Simulation summary

crystal & system & functional & remark & shortest Al-Te bond distance (Al coordination number 6) [Å] & longest Al–Te bond distance at the 6-coordinate Al site [Å] \\
\hline
α-In2Se3-like monolayer Al2Te3 & homogeneous polarization reversal with the lattice held fixed, at the saddle point & r2SCAN+rVV10 & not checked against measurements & 2.65 & 3.54 \\